DFT results

GGA-PBEsol predicts that C_Si at the (101) twin boundary of MnP-type NiSi (1 solute atom per 1.01 nm²) (remark: not checked against measurements; the solute relaxes over 1 Å off that site) has a segregation energy from a substitutional site in bulk NiSi (negative if bound) (most stable site) of -0.29 eV.